Calculated properties

## OsO4 adsorbed on bare Cu(111), coverage 1.14 per nm², intact
rev-vdW-DF2 results
shortest bond from adsorbate Os to surface Cu: 2.76 Å